{"formula": "GeSi3", "sg": "P-4m2, tetragonal", "case": "nickel incorporated on the germanium sublattice, an ordered alloy", "xc": "DD-RSH-CAM", "remark": "may be too deep; this method missed its lab check on levels", "classical barrier for nonradiative electron capture in the 0 charge state [eV]": 0.17}